Ti3W2Si2C7 [R3m] / HISS / calculated electronic band gap: 0.00 eV
orthorhombic In<sub>3</sub>BAs<sub>3</sub>Sb [Pmm2, orthorhombic] / HSE / calculated electronic band gap: 0.00 eV